Calculated properties

| Formula | System | Theory | Remark | Result |
|---|---|---|---|---|
| gaseous SiCl3(NHtBu) | name: (tert-butylamino)trichlorosilane | G0W0@ωB97X-D3(BJ)//ωB97X-D3(BJ) | - | vertical ionization energy from occupied level 13 (counted from the HOMO, degenerate levels as one) 15.8 eV; vertical ionization energy from occupied level 14 (counted from the HOMO, degenerate levels as one) 16.6 eV; vertical ionization energy from occupied level 15 (counted from the HOMO, degenerate levels as one) 17.9 eV; vertical ionization energy from occupied level 16 (counted from the HOMO, degenerate levels as one) 19.2 eV |
| gaseous SiCl2(NMe2) | name: dichloro(dimethylamido)silicon | G0W0@ωB97X-D3(BJ)//ωB97X-D3(BJ) | not checked against measurements | vertical ionization energy from occupied level 13 (counted from the HOMO, degenerate levels as one) 14.5 eV; vertical ionization energy from occupied level 14 (counted from the HOMO, degenerate levels as one) 15.8 eV; vertical ionization energy from occupied level 15 (counted from the HOMO, degenerate levels as one) 16.0 eV; vertical ionization energy from occupied level 16 (counted from the HOMO, degenerate levels as one) 16.2 eV; vertical ionization energy from occupied level 17 (counted from the HOMO, degenerate levels as one) 17.7 eV; vertical ionization energy from occupied level 18 (counted from the HOMO, degenerate levels as one) 21.3 eV |